Calculated properties

SevenNet-0 (machine-learned potential) predicts that Ca2WN2 in C2/m (-1.5% biaxial strain parallel to (100)) has a strain energy E_s of 3.085 meV/atom and an avg. in-plane stress (+ = tension) of -2.035 GPa.

MACE-MPA-0 (machine-learned potential) gives KLaSn2O6 in P4/mmm (+1% biaxial strain parallel to (001)) a strain energy E_s of 2.382 meV/atom and an avg. in-plane stress (+ = tension) of 2.719 GPa.

Stillinger-Weber (force field) gives gallium mononitride (GaN) (-1.2% biaxial strain parallel to (11-20)) a strain energy E_s of 4.021 meV/atom and an avg. in-plane stress (+ = tension) of -4.696 GPa.

GFN1-xTB (tight binding) gives ordered Ge0.875Si0.125 in Pmm2 ((100) plane strained biaxially by +3%, remaining dimensions unchanged) a strain energy E_s of 19.58 meV/atom and an avg. in-plane stress (+ = tension) of 4.015 GPa.

PET-MAD-S 1.6 (machine-learned potential) gives TiAs in P63/mmc (+4.5% shear strain between [1-100] and [11-20]) a strain energy E_s of 7.399 meV/atom and a shear component of the stress tensor of 3.065 GPa.

PET-OMat-S (machine-learned potential) gives ScZnAlO4 in R3m ((0001) plane strained biaxially by -3.6%, remaining dimensions unchanged) a strain energy E_s of 38.65 meV/atom and an avg. in-plane stress (+ = tension) of -16.79 GPa.

PBEsol predicts that kesterite Cu2ZnSnSe4 in I-4 (+2% biaxial strain in the (100) plane) has a strain energy E_s of 3.642 meV/atom and an avg. in-plane stress (+ = tension) of 1.330 GPa.

PBEsol predicts that LiTiWO5 in Amm2 (uniaxial [001] strain of +0.75%) has a strain energy E_s of 0.149 meV/atom and a uniaxial stress σ (positive in tension) of 0.934 GPa.